Calculated properties

[r2SCAN+rVV10] otherwise H-passivated Si(001)-(2×1) surface, band of the Si-Cl stretch of Cl bonded to Si (2 modes per cell) at the reacting site after the step SiH2Cl2(g) → SiH2Cl* + Cl* (at the two atoms of one dimer (bare Si and bare Sn)), cell area 2.4 nm² (remark: not checked against measurements; this method's intensities are noisy on Si and Ge, and weak ones by twofold or more; the product may have lower forms): infrared band strength per cell for out-of-plane polarisation = 37 km/mol
[r2SCAN+rVV10] otherwise hydrogen-terminated Ge(110) surface, band of the antisymmetric deformation of GeH3 bonded to Ge (2 modes per cell) at the reacting site before the step GeH3* → GeH* + H2(g) (at two bonded surface atoms (Ge-GeH3 and Ge-H)), cell area 1.4 nm² (remark: not checked against measurements; this method's intensities are noisy on Si and Ge, and weak ones by twofold or more): infrared band strength per cell for out-of-plane polarisation = 2.4 km/mol
[rev-vdW-DF2] low-cristobalite SiO₂(101) (single-silanol coverage: 4.9 nm⁻²), band of the O-H stretch of OH bonded to Hf (the highest in wavenumber of 3 such; one mode per cell) at the reacting site before the step Hf-O-H* + ZrCl4 → Hf-O-ZrCl3* + HCl (earlier: HfCl4 binds at O-H and loses Cl as HCl, then H2O replaces the grafted group's Cl with OH, releasing HCl (three times)), cell area 1.6 nm² (remark: not checked against measurements): infrared band strength per cell for out-of-plane polarisation = 99 km/mol
[PBEsol] β-Si3N4(0001) with 6.0 NH2 and 6.0 NH per nm², band of the symmetric N-H stretch of NH2 bonded to Si (2 modes per cell) at the reacting site after the step N-H* + Hf(NEtMe)4 → N-Hf(NEtMe)3* + HNEtMe, 1.5 nm² cell (remark: not checked against measurements; the product may have lower forms): infrared band strength per cell for out-of-plane polarisation = 7.0 km/mol
[PBEsol] OH-covered monoclinic HfO₂(-111) (2.3 terminal OH nm⁻², 2.3 bridging OH nm⁻²), band of the skeletal bend at W bonded to five F and two O (mixed with the Hf-F stretch of F bonded to Hf and W; the highest in wavenumber of 3 such; one mode per cell) at the reacting site after the step O-H* + WF6 → O-WF5* + HF, cell area 1.3 nm² (remark: not checked against measurements; the product may have lower forms): infrared band strength per cell for out-of-plane polarisation = 27 km/mol
[HSE06-D3(BJ)] hydroxylated α-Al2O3(0001), with 15.3 bridging OH per nm², band of the O-H stretch of hydrogen-bonded OH bonded to two Al (one mode per cell) at the reacting site before the step O-H* + SiMe3Cl → O-SiMe3* + HCl, 1.4 nm² cell (remark: not checked against measurements): infrared band strength per cell for out-of-plane polarisation = 0.4 km/mol